Simulation summary

With DFT-PBEsol, we obtain for InBN₂ [P4̄m2] (remark: doubtful) a static permittivity of 18.
Calculations on Cu2InAlO4 [R-3m] with DFT-PBEsol (remark: doubtful) yield a static permittivity of 10.